First-principles data

At the LDA level, Si substituting for C in tetragonal YC2 [I4/mmm] (1 in 16) shows a mean density of states in a window of roughly ±0.4 eV centred on E_F of 0.271 states/eV per atom.

According to r²SCAN, the (100) facet of tetragonal MgIrZn₂ intermetallic [I-4m2, tetragonal] (3.8 Å thick film) has a surface formation energy of 1.09 J/m².